Simulation summary

According to r²SCAN+rVV10, a surface O atom (bonded to 5 Al; 2.2 Å below the adsorbate-free surface's top heavy atom; one of 3 alike) beside the adsorbed product of the step SiMe3(NMe2) → SiMe3* + NMe2* on bare α-Al2O3(0001) (coverage 0.73 per nm²) (remark: the product may have lower forms) has a d$_{min}$(O–Al) of 1.88 Å and a largest bond length d(O–Al) of 2.19 Å.